First-principles data

[PBE+D3(BJ)] AlB2N3 (I-4m2), Cd substituting for Al, 1 in 5: total spin moment ms of the cell = 0.999 μ_B, largest local spin magnetic moment μ_spin = 0.110 μ_B